CuMn5(PO4)4 (space group P21); r2SCAN+U; incompressibility 73 GPa